{"compound": "4H-SiC", "space_group": "P63mc", "system": "Ca on Si's site, 4H polytype, charge +1, spin 3/2, on the quasi-cubic site of Si, about Cs symmetry, nucleus: Si with 4 C at 1.83 to 1.89 Å, 3.85 Å from the atom with the most spin, mean of 4 alike", "method": "r²SCAN on HSE06 geometries", "remark": "a state with opposed spins is lower; the ground state is unsure; the isotropic part lacks core polarization", "isotropic part of the ²⁹Si hyperfine tensor [MHz]": 6.96, "anisotropic HF interaction constant b for ²⁹Si (defined by A∥ = a + 2b) [MHz]": -0.21}
{"compound": "adsorbate-free Ti (0001) facet", "system": "C atom (bonded to 6 Ti of the surface) of reacted Mo(CO)6 (split into C4MoO4 (on Ti), C (on Ti), O (on Ti) and CO (on Ti)), surface concentration Γ = 0.84 nm⁻²", "method": "r²SCAN on r²SCAN+rVV10 geometries", "remark": "other products may be lower", "net Bader charge of the carbon atom in the ground state [e]": -2.11, "Bader charge of C with the core hole (hole charge included) [e]": -1.94, "Bader electrons gained by the adsorbate upon core-hole creation (overestimates the charge transfer)": 0.83}
{"compound": "amorphous Ga-Zn oxide (Ga:Zn = 5:1)", "system": "O vacancy holding one H (charge 0; as H on metal; the missing O was bonded to 3 Ga; nearest metals Ga at 1.5 Å, Ga at 2.9 Å, Ga at 3.1 Å, Ga at 3.2 Å and Ga at 3.3 Å)", "method": "HSE06 on r²SCAN geometries", "remark": "not checked against measurements; a learned potential made the glass; this form is never the stable one in HSE06", "standard deviation of the full EPR spectrum due to In, Ga and H hyperfine splittings [mT]": 71.5, "standard deviation of the full EPR spectrum due to In, Ga and H hyperfine splittings excluding the largest-contributing nucleus [mT]": 26.7, "spin-density participation ratio normalised to a cell of about 170 atoms": 0.039}
{"compound": "α-Al2O3", "system": "H–Zn defect pair (H_i–Zn_Al), q = +1, S = 1/2, approximately C1 symmetry", "method": "PBEsol on HSE06 geometries", "total aluminum spin population [electrons]": -0.01, "total hydrogen spin population [electrons]": 0.00, "total oxygen spin population [electrons]": 0.98, "total zinc spin population [electrons]": 0.03}